Calculated properties

Stillinger-Weber (force field) gives Zn5S4Te [I-4m2] a shear modulus (Hill average) of 26.64 GPa, a Young's modulus (Hill average) of 72.61 GPa, an elastic constant C11 of 159.6 GPa, an elastic constant C12 of 62.04 GPa, an elastic constant C13 of 67.63 GPa and an elastic constant C33 of 99.37 GPa.